Computed values

| formula | system | method | remark | ¹⁷⁷Hf Fermi contact hyperfine interaction [MHz] | axial part (A∥ − A_iso)/2 of the ¹⁷⁷Hf hyperfine tensor [MHz] |
|---|---|---|---|---|---|
| monoclinic hafnium oxide | N substituting for O neighboring Sc substituting for Hf (N_{O}–Sc_{Hf}), charge -1, spin 1/2, on the O site with 4 Hf at a mean 2.20 Å, about C1 symmetry, nucleus: Hf with 6 O at 2.03 to 2.29 Å and 1 N at 2.13 Å, 2.13 Å from the atom with the most spin | r²SCAN on HSE06 geometries | this charge is never the stable one; the isotropic part lacks core polarization | -19.1 | 0.86 |